Calculated properties

Q: What does r2SCAN meta-GGA give for BaLaZrN3 (P21/m, monoclinic)?
A: The 1D u_rms(Ba) at 0 K is 0.037 Å, the 1D u_rms(La) at 0 K is 0.033 Å, the 1D u_rms(Zr) at 0 K is 0.034 Å and the 1D u_rms(N) at 0 K is 0.063 Å.

Task: estimate the r2SCAN+rVV10 result for MgInGaSe4 (I-4).
Answer: 1D u_rms(Mg) at 0 K 0.061 Å, 1D u_rms(In) at 0 K 0.042 Å, 1D u_rms(Ga) at 0 K 0.045 Å and 1D u_rms(Se) at 0 K 0.045 Å